| Formula | Case | Functional | Length of the new Ge-H bond in the product [Å] |
|---|---|---|---|
| hydrogen-passivated Ge(100)-2×1 surface with one hydrogen atom on each dimer atom | etch step (*Ge)2GeH2 + H(g) → (*Ge)GeH3 + *Ge• (H• breaking the Ge-Ge back bond; once the site has reacted with 1 H2), lateral cell size: 1.28 nm² | r²SCAN+rVV10 | 1.54 |